First-principles data

Q: What does rev-vdW-DF2 give for the reaction Rh(cod)(Cp)* + O* → Rh(cyclo[CCH2CH2CHCHCH2CH2CH])(Cp)* + OH* on Rh(211) precovered with 7.9 O per nm² (1.78 nm² cell, cod: 1,5-cyclooctadiene) (remark: the barrier may be too high, as the path starts above the reactants' lowest state; the surface itself rearranges; the layer rearranges into a higher form than its reference, and a lower one may exist)?
A: The C-H separation at the saddle point for the dissociating bond is 1.39 Å, the H-O separation at the saddle point for the nascent bond is 1.39 Å, the imaginary frequency of the transition state (magnitude, rigid slab) is 1481 cm⁻¹, the net adsorbate charge at the transition state from Bader analysis is 0.00 e and the ZPE correction to the forward barrier is -0.12 eV.

Task: estimate the rev-vdW-DF2 result for the reaction CH2CH* → C2H2* + H* on Al/Cu-terminated θ-CuAl2(101).
Answer: C-H separation at the saddle point for the dissociating bond 1.59 Å, imaginary frequency of the transition state (magnitude, rigid slab) 1120 cm⁻¹, net adsorbate charge at the transition state from Bader analysis -1.51 e and ZPE correction to the forward barrier -0.19 eV

Q: What does rev-vdW-DF2 give for the reaction Ti(N(CH3)2)4* → Ti(CH3NCH2)(N(CH3)2)3* + H* on Si-terminated C54-TiSi2(111) precovered with 13.2 H per nm² (1.82 nm² cell) (remark: the layer has a lower arrangement that the search missed; the surface itself rearranges; counts from the reactant's rearranged layer; the search may have missed a lower arrangement of the layer; may include a further rebuilding of the surface)?
A: The C-H separation at the saddle point for the dissociating bond is 1.78 Å, the imaginary frequency of the transition state (magnitude, rigid slab) is 569 cm⁻¹, the net adsorbate charge at the transition state from Bader analysis is -0.84 e and the ZPE correction to the forward barrier is -0.10 eV.

Q: What does rev-vdW-DF2 give for Mo((CH3)3CN)2(N(CH3)2)2* → Mo(CH3C(CH2)(CH3)N)((CH3)3CN)(N(CH3)2)2* + H* on Mo(110) with 9.1 CO/nm² preadsorbed (surface cell area 1.75 nm²) (remark: the barrier may be far too high, as the path may not begin at the reactant's lowest pose)?
A: The C-H separation at the saddle point for the dissociating bond is 1.61 Å, the imaginary frequency of the transition state (magnitude, rigid slab) is 974 cm⁻¹, the net adsorbate charge at the transition state from Bader analysis is 0.17 e and the ZPE correction to the forward barrier is -0.20 eV.

Task: estimate the rev-vdW-DF2 result for the reaction IrCp(CO)2* → Ir(cyclo[CCHCHCHCH])(CO)2* + H* on Ir(211) precovered with 7.7 CO per nm² (1.82 nm² cell).
Answer: C-H separation at the saddle point for the dissociating bond 1.61 Å, imaginary frequency of the transition state (magnitude, rigid slab) 681 cm⁻¹, net adsorbate charge at the transition state from Bader analysis -0.05 e and ZPE correction to the forward barrier -0.13 eV

Q: What does rev-vdW-DF2 give for the reaction CH3CCH2* → CH2CCH2* + H* on Mo/Si-terminated tetragonal MoSi2(110)?
A: The C-H separation at the saddle point for the dissociating bond is 1.69 Å, the imaginary frequency of the transition state (magnitude, rigid slab) is 693 cm⁻¹, the net adsorbate charge at the transition state from Bader analysis is -1.64 e and the ZPE correction to the forward barrier is -0.10 eV.

Q: What does rev-vdW-DF2 give for CH3N(CH3)CH2CH2NCH3* → CH3N(CH3)CH2CH2NCH2* + H* on the Al-terminated NiAl(100) surface (remark: the barrier may be too low, as DFT didn't follow the whole path)?
A: The C-H separation at the saddle point for the dissociating bond is 1.91 Å, the imaginary frequency of the transition state (magnitude, rigid slab) is 286 cm⁻¹, the net adsorbate charge at the transition state from Bader analysis is -1.16 e and the ZPE correction to the forward barrier is -0.17 eV.

Q: What does rev-vdW-DF2 give for the dissociation of adsorbed CH3CHNCH3 into adsorbed CH3CNCH3 and H on Ni/Si-terminated NiSi(010) (b < a < c setting)?
A: The C-H separation at the saddle point for the dissociating bond is 1.79 Å, the imaginary frequency of the transition state (magnitude, rigid slab) is 282 cm⁻¹, the net adsorbate charge at the transition state from Bader analysis is -1.17 e and the ZPE correction to the forward barrier is -0.17 eV.